Computed values

monoclinic Ga7AlP3As5 [Cm, no. 8] was studied in WC, where its formation enthalpy equals -0.36 eV per atom.
tetragonal CsAgO [I4/mmm, no. 139] (I4/mmm before relaxation) was studied in SevenNet-l3i5 (machine-learned potential), where its formation enthalpy equals -0.78 eV per atom.
Within PET-OMAD-S (machine-learned potential), tetragonal W3MoGeSi7 [I4mm, no. 107] is found to have a formation enthalpy of -0.42 eV per atom.
Zr3CN2 [P-3m1] was studied in MACE-MPA-0 (machine-learned potential), where its formation enthalpy equals -1.50 eV per atom.
Mg10ZnPb [P-62m] was studied in PBEsol, where its formation enthalpy equals -0.01 eV per atom.
Within revPBE+D3(BJ), Al2PSb [R3m] is found to have a formation enthalpy of -0.22 eV per atom.
Within PBE, orthorhombic InGaAsP [Pmm2, no. 25] is found to have a formation enthalpy of -0.28 eV per atom.
Ga5AsSb4 [R3m] was studied in r2SCAN (remark: doubtful: it includes the strain energy of another functional's geometry), where its formation enthalpy equals -0.25 eV per atom.
monoclinic Sb4N3F3 [C2/m, no. 12] was studied in PBEsol, where its formation enthalpy equals -0.58 eV per atom.
monoclinic SnGe2O6 [C2, no. 5] was studied in MACE-MPA-0 (machine-learned potential), where its formation enthalpy equals -1.70 eV per atom.
Within LDA, trigonal In2GaAlO4 [P-3m1, no. 164] (remark: doubtful: it includes the strain energy of another functional's geometry) is found to have a formation enthalpy of -2.07 eV per atom.
orthorhombic InCuO [Cmme, no. 67] was studied in PBEsol (remark: doubtful), where its formation enthalpy equals -0.47 eV per atom.
tetragonal HgBi3 [I4/mmm, no. 139] was studied in vdW-DF-cx, where its formation enthalpy equals 0.05 eV per atom.
tetragonal Ge3Si [P-4m2, no. 115] was studied in RPBE (remark: doubtful: it includes the strain energy of another functional's geometry), where its formation enthalpy equals 0.02 eV per atom.
Within MACE-MPA-0+D3(BJ) (machine-learned potential), tetragonal Ce3ZrO8 [P4/mmm, no. 123] is found to have a formation enthalpy of -3.63 eV per atom.
orthorhombic magnesium hafnate [Pnma, no. 62] was studied in PBEsol, where its formation enthalpy equals -3.24 eV per atom.